DFT results

Calculations on the gas-phase dissociation Si(CH2SiMe3)Cl3 → SiCl3 + CH2SiMe3 with ωB97M-V//ωB97X-D3(BJ) (remark: not checked against measurements) yield a dissociation energy at 0 K of 4.15 eV. Calculations on the gas-phase dissociation SnMeI3 → SnI3 + CH3 with r2SCAN-D4//ωB97X-D3(BJ) (remark: not checked against measurements) yield a dissociation energy at 0 K of 2.31 eV.